Computed values

Crystal; Space group; Case; Method; Density of states N(E) averaged over approximately EF ± 0.4 eV [states/eV per atom]
HfZr₄CN₄; C2/m; neutral zirconium vacancy (V_Zr) (next to 6 N), simulation box of 30 atoms; DFT-LDA; 0.244